Crystal  Symmetry  Method  Remark  E_form [eV atom⁻¹]
Sb2RuTiO6  C2/m  MACE-MPA-0 (machine-learned potential)  -  -1.50
Hf2WS5Te  P3m1  HSE06  doubtful: it includes the strain energy of another functional's geometry  -1.08
ZrGe  P6_3/mmc  TM  -  -0.64
Si4Ge7C5  Pm  r²SCAN  -  0.56
La2Ni4CoSi3  P-4m2  SevenNet-l3i5 (machine-learned potential)  -  -0.63
Co3AgCu4  Pmm2  SevenNet-l3i5 (machine-learned potential)  -  0.16
Co3AuSn6  R-3m  PET-OMat-S (machine-learned potential)  -  -0.09
CaRhAs  P42/mmc  TPSS  -  -0.23
Ta6GaAl  P-6m2  PBEsol  -  -0.01
PbSnBi2  Fm-3m  r²SCAN  -  0.17
YSeCl  Pmmn  MS1  doubtful: it includes the strain energy of another functional's geometry  -2.23
Y2Ni3MnGe4  P-4m2  LDA  doubtful: it includes the strain energy of another functional's geometry  -0.69
HfMn2Cu  P4/mmm  PBEsol  -  0.14
Ti2CoCuAl4  R-3m  PBEsol  -  -0.24
La2Ni3ZnSb4  P-4m2  r²SCAN  doubtful: it includes the strain energy of another functional's geometry  -0.68
Cu6SbSn  P-6m2  LDA  doubtful: it includes the strain energy of another functional's geometry  0.04
Pb2HgZnSe4  Pm  PET-OMat-S (machine-learned potential)  -  -0.42
YAu5Al2  I4/mmm  HSE06  doubtful: it includes the strain energy of another functional's geometry  -0.48
CO2  Fm-3m  r²SCAN  -  2.42
HfZr4Hg  P4/mmm  HSE06  doubtful: it includes the strain energy of another functional's geometry  -0.04
CdZr3Se  Cmcm  r²SCAN  -  -0.57
TiMo2SiN2  P4mm  LAK  doubtful: it includes the strain energy of another functional's geometry  -0.20
YSi3  Pm-3m  HSE06  -  -0.16
Cu6In2SnSb  Pmm2  r²SCAN  -  0.09
In3Ga2AsSb4  R3m  PET-OMAD-S (machine-learned potential)  -  -0.10
VNbTaO6  P4_2nm  SCAN+rVV10  not the ground state; doubtful: it includes the strain energy of another functional's geometry  -2.98
RuIrNi3Al5  P4mm  MS1  -  -0.79
CsMnBiCl6  P312  r²SCAN  -  -1.59
Ba2AuNiSb2  P-6m2  rev-vdW-DF2  doubtful: it includes the strain energy of another functional's geometry  -0.77
Sr4CaCd  P4/mmm  r²SCAN  -  -0.11
Zr4C2PSe  P-6m2  BEEF-vdW  -  -1.17
Pd2Se3  R-3m  r2SCAN+rVV10  -  -0.28